First-principles data

compound; system; theory; remark; result
α-cristobalite SiO2(101) with a single-silanol density of 4.9 nm⁻²; "band of the Si-O stretch of O bonded to Mg and Si (the higher in wavenumber of 2 such; one mode per cell) at the reacting site before the step Mg-O-H* + Hf(NMe2)4 → Mg-O-Hf(NMe2)3* + HNMe2 (earlier: MgCp2 binds at O-H and loses Cp as CpH, then H2O replaces the grafted group's Cp with OH, releasing CpH), 1.6 nm² cell"; r2SCAN+rVV10; "such values missed their lab check in r2SCAN+rVV10; other bonds also changed, which the equation doesn't show"; "harmonic wavenumber 1102 cm^-1; harmonic wavenumber ν̃ of the deuterated analogue (D instead of H) 1101 cm^-1"
Si(100)-2×1 saturated with one OH and one H per dimer (OH groups aligned on one side of the row); "band of the Si-O stretch of O bonded to Mo and Si (mixed with the Mo-O stretch of O bonded to Mo and Si; one mode per cell) at the reacting site after the step O-H* + MoO2Cl2 → O-MoO2Cl* + HCl, 1.2 nm² cell"; GGA-PBEsol; the product may have lower forms; harmonic wavenumber 848 cm^-1
GaN; F–Li defect pair (F_N–Li_Ga), charge 0, Cs symmetry, local vibrational mode: the highest of 6, mostly of atoms other than the defect's Li and F; HSE06 at r2SCAN's lattice; may lie within the host's longitudinal optical band; ω_harm (72-site cell, 1 k-point) 771 cm^-1
a-InGaZnO4 (6.9 OH/nm²); band of the O-H stretch of hydrogen-bonded OH bonded to two Zn (one mode per cell) at the reacting site before the step O-H* + O-WF5* → (O)2WF4* + HF (earlier: WF6 binds at O-H and loses F as HF), 1.2 nm² cell; r2SCAN+rVV10; "such values missed their lab check in r2SCAN+rVV10; one small patch, and a learned potential made the glass"; "harmonic wavenumber 3700 cm^-1; harmonic wavenumber ν̃ of the deuterated analogue (D instead of H) 2695 cm^-1"
β-Si3N4(0001) with 6.0 NH2 and 6.0 NH per nm²; "band of the wag of NH2 bonded to Mo (one mode per cell) at the reacting site after the step N-MoCl4* + NH3 → N-MoCl3(NH2)* + HCl (earlier: MoCl5 binds at N-H and loses Cl as HCl; one surface proton had also moved), 1.5 nm² cell"; rev-vdW-DF2; "such values missed their lab check in r2SCAN+rVV10; the product may have lower forms; less sure, as it couples to atoms that were held"; harmonic wavenumber 495 cm^-1